Computed values

Formula  System  Functional  Work function (WF) [eV]
clean Ru(0001) surface  inhibitor layer of pivalic acid (bound by tBuCOOH → C5H9O2* + ½ H2), supercell area 1.57 nm², surface density 0.6 molecules per nm²  r²SCAN+rVV10  4.69